β-moly disilicide, Mn at an interstitial site | HSE06 hybrid DFT (remark: a lower state may be missing; a further charge may be stable; this method missed its lab check) | highest stable charge q: 0.00 e
short-circuited capacitor of tetragonal P4mm BaTiO3 (001) between a SrO-terminated SrRuO3(001) bottom electrode and an Al(001) top electrode, 17 cation planes terminated by TiO2, cubic perovskite SrRuO3 and fcc Al electrodes strained to the film, abrupt, single domain, P pointing away from the top electrode | r²SCAN+rVV10 (remark: the same calculation in HSE06 missed its lab check; an electrode reconstructed; sensitive to spin; carriers spilled into the film in r2SCAN+rVV10, so barriers and fields reflect a pinned band edge, not the interface) | electron barrier Φ_e at the interface with negative bound polarization charge: -0.29 eV | electron Schottky barrier height with polarization pointing toward the interface: 0.11 eV | φ_Bp at the interface where P points from the electrode into the film: 2.52 eV | hole barrier height for polarization directed toward the interface: 2.12 eV
tungsten mononitride (WN) (space group Pm-3m, #221), Sb replacing N | r2SCAN meta-GGA | q_Bader(Sb): 1.35 e | atomic magnetic moment of antimony: 0 μ_B | defect relaxation volume: 15.2 Å3 | d_min(Sb-N): 2.11 Å | d_min(Sb-W): 2.74 Å
reactant complex for gas-phase oxidative addition of HCl to Mo(CH2CHCHCH2)2 to give MoH(CH2CHCHCH2)2Cl, triplet state | ωB97X-D3(BJ) | Cl–H distance (bond broken in the reaction): 1.30 Å | Mayer bond order of the Cl–H bond broken in the reaction: 0.92 | d(Mo–Cl) for the bond formed by the reaction: 4.03 Å | Mayer bond index of the Mo-Cl bond that the reaction creates: 0.04 | d(Mo–H) for the bond formed by the reaction: 2.81 Å | Mayer bond index of the Mo-H bond that the reaction creates: 0.03